Calculations on Al3Ba3SiGe2 (space group R32) with PBE yield a volume of 28 Å^3/atom.